formula & symmetry & case & functional & remark & result \\
\hline
non-crystalline In-Ga oxide of metal composition In:Ga = 1:1 & - & In atom (bonded to 4 O and 1 H; to 5 O without the defect; 1.96 Å from the defect) at an O vacancy holding one H (charge +1; as H on metal; the missing O was bonded to 3 In; nearest metals In at 2.0 Å, In at 2.1 Å, In at 2.5 Å, Ga at 3.2 Å and In at 3.5 Å) & HSE06 on r2SCAN geometries & such values missed their lab check, which had only other elements; a learned potential made the glass; the sign means little, as η is near 1 & quadrupole coupling C_Q of ¹¹⁵In 272 MHz \\
silicon (100) surface in the 2×1 reconstruction with one hydrogen atom at each end of every dimer & - & etch step (*Si)2(*SiH)SnF + HF(g) + H2O(g) → (*Si)2SnF2 + *SiH2 + H2O(g) (HF breaking the Sn-Si dimer bond, with H2O as the proton's relay; Sn in place of the reacting Si atom), 1.18 nm² cell & HSE06-D3(BJ)//r2SCAN+rVV10 & its k-points omit Γ, so the gap may be too wide & theoretical gap of the thin slab with its surface states (before the step) 2.04 eV; highest occupied level of the slab (before the step, relative to vacuum) -5.84 eV; lowest unoccupied level of the slab (before the step, relative to vacuum) -3.80 eV; theoretical gap of the thin slab with its surface states (at the transition state) 2.05 eV; theoretical gap of the thin slab with its surface states (after the step, with any gaseous product gone) 2.08 eV; highest occupied level of the slab (after the step, with any gaseous product gone, relative to vacuum) -5.97 eV \\
amorphous-phase HfF4 & - & reaction Hf* + 4 F* + Ga(NMe2)3(g) → Hf vacancy + HfF3(NMe2)(g) + GaF(NMe2)2(g) at a top Hf atom (originally bonded to 6 F), 1.39 nm² cell & rev-vdW-DF2//r2SCAN+rVV10 & r2SCAN+rVV10 missed its lab check on which materials etch; one site of one small amorphous model & overall reaction energy per atom removed 2.59 eV \\
clean (110) facet of Mo & - & reaction MoOCl4 → MoOCl3* + Cl* at a full inhibitor layer of (dimethylamino)trimethylsilane (bound by SiMe3(NMe2) → SiC5H14N* + ½ H2; 2.0 per nm²), 1.54 nm² cell, gas at 10 Pa & transition-state theory on rev-vdW-DF2//r2SCAN+rVV10 & not checked against measurements; an upper limit; the inhibitors move aside, over an unknown barrier; with estimated vibrations & log10 of the reaction probability per collision (400 °C) 0.0 \\
Sb substituting for one Ir atom at a depth of 2.3 Å in Al/Ir-terminated IrAl(110) & - & - & rev-vdW-DF2 & - & height of Sb above the clean surface's top atoms -1.87 Å; displacement of Sb from the lattice site 0.47 Å; distance from Sb to the nearest Ir 2.70 Å; distance from Sb to the nearest Al 2.78 Å; Bader charge of Sb 0.00 e; largest displacement of a host atom 0.54 Å \\
2H-MoSe2 & - & aluminum dopant on a molybdenum site (Al_Mo) & r2SCAN+rVV10 with HSE06 band edges & a charge may not be stable; this method missed its lab check & lowest stable charge -3 e \\
α-quartz SiO2 & P3221 & C on O's site, charge -1, spin 1/2, about C1 symmetry, nucleus: Si with 3 O at 1.65 to 1.66 Å and 1 C at 1.74 Å, 1.74 Å from the atom with the most spin & DFT-HSE06 & the isotropic part lacks core polarization & isotropic ²⁹Si hyperfine coupling a 45.7 MHz; axial ²⁹Si hyperfine coupling b (A∥ = a + 2b) -3.80 MHz \\
clean (110) facet of W & - & reaction AlMe2(OiPr) → AlC4H10O* + CH3* (AlMe2(OiPr) = isopropoxodimethylaluminium) at a full inhibitor layer of aniline (bound by aniline → C6H6N* + ½ H2; 2.0 per nm²), 1.48 nm² cell & r2SCAN+rVV10 & not checked against measurements & reaction energy (from the separated reactants to the adsorbed products) -1.87 eV \\
bixbyite In2O3 & Ia-3 & carbon–hydrogen complex (C_O–H_i), charge +1, C1 symmetry, local vibrational mode: the 5th highest of 6, mainly a stretch of In-C & DFT-r2SCAN & its lab check passed, but had no case like this & isotope shift of the harmonic wavenumber (¹³C in place of ¹²C at the defect's C) -24.3 cm-1 \\
an isolated pair of neutral Rb and Hg atoms & - & lowest electronic state found, relative to the separate atoms & scalar-relativistic CCSD(T) & not checked against measurements & interaction energy (0.5 Å apart) 3485.1 eV; interaction energy (0.6 Å apart) 1883.4 eV; interaction energy (0.7 Å apart) 1103.8 eV; interaction energy (0.8 Å apart) 672.1 eV; interaction energy (0.9 Å apart) 415.1 eV; interaction energy (1 Å apart) 261.2 eV \\
Ge(001)-(2×1):H surface, apart from the reacting sites & - & reaction SiH2Cl2(g) → SiH2Cl* + Cl* (dissociative adsorption; SiH2Cl goes to the Ge atom and Cl to the Si atom) at the two atoms of one dimer (bare Ge and bare Si), 2.56 nm² cell & rev-vdW-DF2//r2SCAN+rVV10 & not checked against measurements & adsorption energy before reaction (negative if bound) -0.35 eV; reaction energy (from the separated reactants to the product) -1.71 eV \\
tetragonal ScAu4 & I4/m & r2SCAN structure & LAK + Boltzmann transport with a constant mean free path & not checked against measurements & transverse orbital magnetoresistance Δρ/ρ (averaged over three axes, with field times mean free path at 100 T nm) 1.2 %; transverse orbital magnetoresistance Δρ/ρ (averaged over three axes, with field times mean free path at 1000 T nm) 30 %; longitudinal orbital magnetoresistance Δρ/ρ (averaged over three axes, with field times mean free path at 100 T nm) 0.86 %; longitudinal orbital magnetoresistance Δρ/ρ (averaged over three axes, with field times mean free path at 1000 T nm) 20 % \\
clean m-HfO2(001) & - & etch step F2(g) → F (on 1 Hf and 1 O) + F (on 2 Hf) (F2 breaking its F-F bond), 1.06 nm² cell & RPBE//r2SCAN+rVV10 & not checked against measurements; the surface is metastable, as it has a lower form & reaction energy (from the separated reactants to the product) -2.94 eV \\
V_O near the a-HfO2/a-InGaZnO4 interface & - & 2.0 Å into the amorphous InGaZnO4 from interface 2, total charge 0, reaction: the O vacancy + H2 → 2 H on its cations & HSE06 + transition-state theory with a kT/h prefactor & one path at one site in one model; not checked against measurements & log10 of the zero-point-corrected forward rate per second (at 125 °C) 2.9; log10 of the zero-point-corrected forward rate per second (at 400 °C) 7.2; log10 of the zero-point-corrected reverse rate per second (at 125 °C) -1.0; log10 of the zero-point-corrected reverse rate per second (at 400 °C) 4.9 \\
bare Ge(001)-2×1 surface & - & reaction SiH3CH3(g) → SiH2CH3* + H* (dissociative adsorption; SiH2CH3 goes to the Ge atom and H to the B atom) at the two atoms of one dimer (bare Ge and bare B), 2.56 nm² cell & r2SCAN+rVV10 & the saddle covers only a later part of the step; the saddle may be that of another motion & Si-Ge distance at the transition state (a bond that the reaction forms) 2.63 Å; H-B distance at the transition state (a bond that the reaction forms) 1.22 Å; Si-H distance at the transition state (a bond that the reaction breaks) 1.93 Å; lower bound on the transition state's imaginary frequency 73 cm-1 \\
a free-standing (110) film of 4 cation layers cut from rutile (P42/mnm) GeO2 & - & 2×1 cell, with 2 H2O taken up on each face per 36 Å² cell & r2SCAN+rVV10 & not checked against measurements & mean cation Bader charge in cation layer 1 (counted from the surface, mean of both faces) 2.57 e; mean cation Bader charge in cation layer 2 (counted from the surface, mean of both faces) 2.59 e \\
the reaction NH3* + F* → NH2* + HF* on Ir(111) precovered with 7.8 F per nm² & - & 1.03 nm² cell & harmonic transition-state theory on r2SCAN+rVV10//rev-vdW-DF2 & the same calculation in rev-vdW-DF2 missed its lab check on clean surfaces' barriers; a lower path, on which other bonds change too, may exist; may be too fast, as any rise to the separated fragments isn't counted & log10 of the forward rate constant in s⁻¹ (200 °C, per site at unit coverages) -6.1; log10 of the forward rate constant in s⁻¹ (300 °C, per site at unit coverages) -2.7; log10 of the forward rate constant in s⁻¹ (400 °C, per site at unit coverages) -0.2 \\
gaseous SF5Br & - & name: bromopentafluorosulfur & ωB97M-V without VV10//ωB97X-D3(BJ) & - & dipole moment 0.86 D \\
monoclinic Pd3Bi2S2 & C2/m & r2SCAN structure, axes c < b < a & HSE06 + Boltzmann transport with a constant mean free path & the same calculation in r2SCAN missed its lab check; so anisotropic that a polycrystal's value can lie far from the mean & apparent carrier density from the size of the mean Hall coefficient at 295 K 3.52 ×10²² cm⁻³; Hall mobility at 295 K per nm of mean free path 0.721 cm²/(V s) \\
phosphorus substituted for aluminum at the coincidence interface of Al3Sc(111) and oxygen-terminated alpha-quartz SiO2(0001) & - & one solute atom per 0.87 nm², matched at 3:4 surface cells, rotated by 30°, SiO2 strained by 1.7% and 1.7% & DFT-r2SCAN & not checked against measurements; an idealized interface, with no sites tried inside the SiO2; the partner has distorted; a lower structure may exist; the conductor would break within itself first; the fracture surfaces are metastable; the bare oxygen-rich face may have a lower form & free-surface segregation energy from a substitutional site in bulk Al3Sc (negative if bound) (solute on the Al3Sc fracture surface) -1.49 eV \\
gas-phase dissociative ionization e⁻ + InHEt → InEt + H⁺ + 2 e⁻ & - & - & ωB97M-V//ωB97X-D3(BJ) & not checked against measurements & thermochemical threshold energy at 0 K 14.92 eV \\
amorphous In-Ga-Zn-O (In:Ga:Zn = 1:3:6) & - & Zn atom (bonded to 5 O; to 6 O without the defect; 3.47 Å from the defect) at an O vacancy holding one H (charge +1; as H on metal; the missing O was bonded to 2 In, 1 Ga and 1 Zn; nearest metals In at 1.8 Å, Zn at 2.2 Å, Ga at 2.2 Å, In at 2.5 Å and Zn at 3.4 Å) & DFT-r2SCAN & not checked against measurements; a learned potential made the glass; includes a lasting rearrangement of the glass; without the cell's charged background, about 0.2 eV higher per unit of positive charge; with the core hole its sign may differ & initial-state Zn 1s binding-energy shift (relative to its element's mean in the defect-free film) 0.05 eV; initial-state Zn 1s binding-energy shift (relative to the same atom without the defect) 0.27 eV \\
amorphous Al2O3 surface bearing 7.2 OH groups per nm² & - & reaction O-H* + Mo(NtBu)2(NMe2)2 → O-Mo(NtBu)(NHtBu)(NMe2)2* (Mo(NtBu)2(NMe2)2 = bis(tert-butylimido)bis(dimethylamido)molybdenum), 2.22 nm² cell, gas at 10 Pa & transition-state theory on ωB97M-V//r2SCAN+rVV10 & r2SCAN+rVV10 missed its lab check on sticking probabilities; a lower path may exist; a proton moves first, over the path's highest saddle; includes a surface proton's move; one patch of a glass that a learned potential made; the slab has a lower form & log10 of the rate constant of the reaction from the adsorbed state in s⁻¹ (250 °C) 12.7 \\
clean TiN(100) & - & reaction [C4H9S]* + MoOCl4 → Cl* + [C4H9S]MoOCl3 at a full inhibitor layer of butanethiol (bound by BuSH → C4H9S* + ½ H2; 5.6 per nm²), 1.78 nm² cell, gas at 10 Pa & transition-state theory on r2SCAN+rVV10 & not checked against measurements; from a constrained structure, not a true saddle; in the adsorbed product the ligand only bridges to the surface; other bonds change too; the products lie above the transition state; the reference layer relaxed to a lower form; the top may be a constrained point on the way into the layer; with estimated vibrations & log10 of the reverse rate constant in s⁻¹ (400 °C) 5.3 \\